## Zr3AlO in Cmcm, neutral Zr vacancy (15-fold site), 30-atom cell, from the pure elements
HSE06 hybrid DFT results
remark: doubtful: it includes the strain energy of another functional's geometry
defect formation enthalpy ΔH_f: 2.83 eV